Simulation summary

crystal	symmetry	method	bulk modulus B [GPa]
Ba1 O7 P2 Zn1	#2	r2SCAN meta-GGA	61